## IrCaO4 (P2_1/c), Os_Ir defect, 1 in every 4 substituted
r²SCAN+D3(BJ)-ATM results
remark: doubtful: it includes the strain energy of another functional's geometry
substitution energy: -2.0 eV

## TaB2 (tantalum diboride) (P-3m1), Ba_Ta defect, 1 in every 18 substituted
r²SCAN+SOC results
substitution energy: 7.6 eV

## ordered Sn0.25Si0.75 (P3m1), Ge_Si defect (site 3 of 9), 1 in every 27 substituted
DFT-HSE06 results
substitution energy: -0.1 eV

## W4Ti4C5 (R3m), P_C defect (site 2 of 3), 1 in every 10 substituted
vdW-DF2 results
substitution energy: 2.1 eV

## Ga2Al2N3As (P1), Si substituting for As (next to 1 Al and 3 Ga), 1 in 4
DFT-HSE06 results
remark: doubtful: it includes the strain energy of another functional's geometry
substitution energy: 1.0 eV

## Ni3Sb (Pm-3n), Pb_Sb defect, 1 in every 8 substituted
PET-MAD-S 1.6 (machine-learned potential) results
substitution energy: 1.2 eV

## Zr4LaSe8 (R-3m), S_Se defect (3-fold site), 1 in every 16 substituted
DFT-r2SCAN results
substitution energy: -0.4 eV

## GaIn3Se2S2 (P3m1), Al_In defect (site 4 of 6), 1 in every 18 substituted
r²SCAN+D3(BJ)-ATM results
substitution energy: -0.6 eV

## cadmium germanium phosphide chalcopyrite, Si_Cd defect, 1 in every 10 substituted
PET-OMat-S (machine-learned potential) results
substitution energy: 1.2 eV

## Sr2Pd3InGe4 (C222), Sb substituting for Ge (site 2 of 3), 1 in 12
DFT-r2SCAN results
substitution energy: -0.1 eV

## La6Sb2AsTe3 (P-1), K_La defect (next to 2 As, 1 Sb and 3 Te), 1 in every 18 substituted
DFT-r2SCAN results
substitution energy: 1.3 eV

## In4HfMg3 (C2/m), Pb_Mg defect (next to 4 Hf and 8 In), 1 in every 12 substituted
MACE-MPA-0 (machine-learned potential) results
substitution energy: 0.6 eV